Computed values

When RuZr4 in I4/m is calculated with DFT-r2SCAN, the formation energy per atom is -0.28 eV per atom. When FeS in P63/mmc is calculated with SCAN+rVV10, the formation energy per atom is -0.32 eV per atom. In experiments on FeS (phase not stated), the formation enthalpy is -95.06 kJ/mol (298 K). When Sn4Cu2Bi in R-3m is calculated with DFT-PBEsol, the formation energy per atom is 0.02 eV per atom. We ran PET-OMat-S (machine-learned potential) on ZnCuAgGeSe4 in I-4 and found that its formation energy per atom is -0.33 eV per atom. We ran DFT-HSE06 on Ni5SiP in P4/mmm and found that its formation energy per atom is -0.51 eV per atom. We ran RPA@r2SCAN on Na2AgF3 in Immm and found that its formation energy per atom is -2.29 eV per atom. We ran DFT (LDA) on MoW2NbB4 in Amm2 and found that its formation energy per atom is -0.58 eV per atom. We ran r2SCAN+D3(BJ) on Mo2S2SeTe in Cm and found that its formation energy per atom is -0.77 eV per atom.